DFT results

| Crystal | Symmetry | System | Theory | Remark | Result |
|---|---|---|---|---|---|
| ZnBi2F12 | - | O substituting for F (site 2 of 6) in a sheet, 8.33% O | DFT-PBEsol | - | net spin magnetic moment per cell 1 Bohr magnetons |
| Cs2MoF5 | No. 123 | neutral V_F (5-fold site), cell size N_atoms = 32 | Hartree-Fock | - | net spin magnetic moment per cell 1 Bohr magnetons; largest on-site spin moment 3.216 Bohr magnetons |
| ZnV2O4 | I41/amd | P substituting for Zn, 1 in 4 | HSE12s | not the ground state | net spin magnetic moment per cell 17 Bohr magnetons; largest on-site spin moment 2.278 Bohr magnetons |
| HfSn3S8 | No. 6 | Nb_Sn (site 2 of 3), site fraction 1/6 | AK13 | doubtful: the moment doesn't fit the electron count, so bands are partly filled on this k-mesh | net spin magnetic moment per cell 0.785 Bohr magnetons; largest on-site spin moment 0.641 Bohr magnetons |
| Ba2TiSnO6 | No. 225 | P_O, site fraction 1/24 | DFT-PBEsol | - | net spin magnetic moment per cell 1 Bohr magnetons; largest on-site spin moment 0.386 Bohr magnetons |
| thortveitite-type In2Ge2O7 | - | Nb_In, site fraction 1/6 | DFT-r2SCAN | doubtful: the moment doesn't fit the electron count, so bands are partly filled on this k-mesh | net spin magnetic moment per cell 1.142 Bohr magnetons; largest on-site spin moment 0.493 Bohr magnetons |
| β-BaCu2S2 | - | La_Ba, site fraction 1/5 | WC | doubtful | net spin magnetic moment per cell 0.407 Bohr magnetons; largest on-site spin moment 0.089 Bohr magnetons |
| Ba2LuBiO6 | No. 12 | neutral V_Ba, cell size N_atoms = 30 | DFT (LDA) | - | net spin magnetic moment per cell 1.999 Bohr magnetons; largest on-site spin moment 0.149 Bohr magnetons |
| zinc-blende GaP | F-43m | Cu substituting for Ga, 1 in 27 | DFT (LDA) | doubtful | net spin magnetic moment per cell 0.383 Bohr magnetons; largest on-site spin moment 0.059 Bohr magnetons |
| Li2YO6I | No. 148 | Te_I, site fraction 1/4 | r2SCAN+D3(BJ) | - | net spin magnetic moment per cell 1 Bohr magnetons; largest on-site spin moment 0.143 Bohr magnetons |
| SnPtS4 | No. 164 | neutral Sn_i, cell size N_atoms = 36 | HSE06+D3(BJ) | doubtful | net spin magnetic moment per cell 0.500 Bohr magnetons; largest on-site spin moment 0.027 Bohr magnetons |
| Mg3Cd3S4Te2 | P3m1 | I substituting for Te (next to 1 Cd and 3 Mg), 1 in 8 | DFT-r2SCAN | doubtful: the moment doesn't fit the electron count, so bands are partly filled on this k-mesh | net spin magnetic moment per cell 0.548 Bohr magnetons; largest on-site spin moment 0.020 Bohr magnetons |
| Ba2SnTe3 | No. 164 | neutral V_Sn, cell size N_atoms = 24 | DFT-r2SCAN | - | net spin magnetic moment per cell 2 Bohr magnetons; largest on-site spin moment 0.156 Bohr magnetons |
| CuZn2P2O8 | No. 2 | neutral V_O (site 3 of 4), cell size N_atoms = 26 | DFT-r2SCAN | doubtful | net spin magnetic moment per cell 2 Bohr magnetons; largest on-site spin moment 0.696 Bohr magnetons |
| Mn2PdN | C2/m | C substituting for N, 1 in 8 | DFT-HSE06 | - | net spin magnetic moment per cell 0.579 Bohr magnetons; largest on-site spin moment 3.648 Bohr magnetons |
| Mg3CdZn3O7 | No. 8 | neutral V_Mg (site 1 of 3), cell size N_atoms = 28 | DFT-HSE06 | doubtful: the run may have ended in a false, metastable or unconverged electronic or spin state | net spin magnetic moment per cell 2 Bohr magnetons |
| KCdCl3 | Imma | S substituting for Cl (4-fold site), 1 in 18 | DFT-r2SCAN | - | net spin magnetic moment per cell 1 Bohr magnetons; largest on-site spin moment 0.682 Bohr magnetons |
| CsCdZn3As3 | No. 25 | neutral Zn_i, cell size N_atoms = 32 | DFT-r2SCAN | doubtful | net spin magnetic moment per cell 0.296 Bohr magnetons; largest on-site spin moment 0.071 Bohr magnetons |
| YScN2 | R3m | Si substituting for N (site 8 of 8), 1 in 24 | r2SCAN+D3(BJ)-ATM | - | net spin magnetic moment per cell 1 Bohr magnetons; largest on-site spin moment 0.263 Bohr magnetons |
| elpasolite-type K2LiFeF6 | No. 225 | neutral F_i, cell size N_atoms = 30 | r2SCAN+rVV10 | - | net spin magnetic moment per cell 14 Bohr magnetons; largest on-site spin moment 4.130 Bohr magnetons |
| 24R-SiC | - | W_Si (site 4 of 8), 12.5% W doping | optB86b-vdW | doubtful | net spin magnetic moment per cell 0.123 Bohr magnetons; largest on-site spin moment 0.058 Bohr magnetons |
| SiO2 | No. 1 | Nb_Si (site 2 of 4), 25% Nb doping | PBEsol+SOC | - | net spin magnetic moment per cell 0.999 Bohr magnetons; largest single-atom μ_orb (magnitude) 0.048 Bohr magnetons |
| ordered AlP0.6As0.4 | No. 5 | neutral V_P (site 2 of 2), cell size N_atoms = 30 | DFT-PBEsol | - | net spin magnetic moment per cell 1 Bohr magnetons; largest on-site spin moment 0.062 Bohr magnetons |
| Y2S2Se | No. 71 | P_S, site fraction 1/14 | DFT-r2SCAN | - | net spin magnetic moment per cell 1 Bohr magnetons |